Compound; Space group; Case; Functional; Remark; Result; expt.
Ba₂ZrTiO₆ (barium zirconium titanium oxide); P4mm; substitutional fluorine impurity at the oxygen site (F_O) (next to 1 Ti), 1 in 24; GGA-PBEsol; -; "length of lattice vector a 5.749 Å; c lattice constant 4.157 Å; mean distance between the dopant and the closest atom 2.239 Å; volume change per atom -0.057 %"; -
Cu₂InAlO₄ (copper indium aluminum oxide); P3̄m1; neutral oxygen-site vacancy (V_O) (next to 1 Cu), 32-atom cell; GGA-PBEsol; -; max. displacement of host atoms 0.248 Å; -
RbK3Se2Br6Cl6; R3m; -; PBE+D3(BJ); doubtful; hole conductivity effective mass (directional harmonic mean) 1.305 m_e; -
TiSi; Fm-3m; (110) surface, 9.0 Å film; GGA-PBEsol; -; calculated bandgap 0.0 eV; bulk TiSi (Pnma): band gap 0 eV (metallic, no gap)
TaSi₄C₅; P3m1; -; r²SCAN; -; N(E) within ~0.4 eV of EF 0.189 states/eV per atom; -
Ga₃SbAs₂; P3m1; neutral arsenic-site vacancy (V_As) (site 2 of 2), 24-atom cell; GGA-PBE; -; "mean radial displacement of the defect's first coordination shell (positive outward) -0.317 Å; max. displacement of host atoms 1.141 Å"; -
HfSi2N4; Pm; -; HSE06@PBE; -; calculated bandgap 3.6 eV; -
ordered Bi₂Se₀.₅Te₂.₅; Pm; atomically thin sheet, 2 layers; PBE+D3(BJ); -; energy of cleavage 0.4 J/m^2; -
vanadium diselenide; -; atomically thin sheet, under +1.6% of biaxial strain in its plane; r²SCAN; doubtful; electron work function 5.0 eV; -
TaW₃C₄ (tantalum tungsten carbide); Pm3̄m; -; GGA-PBEsol; -; V/N 10 Å3/atom; -
Hf2TiCN2; P3m1; Se substituting for C, 1 in 4; GGA-PBEsol; -; N(E) within ~0.4 eV of EF 0.294 states/eV per atom; -
Ti₈C₅ (titanium carbide); R3̄m; neutral carbon-site vacancy (V_C) (site 2 of 3), 26-atom cell, Ti-rich; GGA-PBE; doubtful: it includes the strain energy of another functional's geometry; E_form -0.3 eV; -
YAl₂N₃ (yttrium aluminum nitride); Cmc2₁; (110) surface plane, 10.0 Å film; GGA-PBE; -; conduction band minimum below the vacuum level 1.6 eV; -
ZrTi2TaSi8; Pmm2; Sb substituting for Si (site 4 of 8), 12.5% Sb; r²SCAN; -; "length of lattice vector a 3.676 Å; unit-cell parameter b 3.695 Å; c lattice constant 14.11 Å; doped-site bond distance d_avg, averaged over the 8 nearest neighbours 2.705 Å; volume change per atom 6.729 %"; -
Rb₂MgZnH₆ (rubidium magnesium zinc hydride); Fm3̄m; -; GGA-PBE; doubtful: it includes the strain energy of another functional's geometry; formation energy -0.1 eV per atom; -
YbSi (ytterbium silicide); Cmcm; -; GGA-PBEsol; -; N(E) within ~0.4 eV of EF 0.400 states/eV per atom; -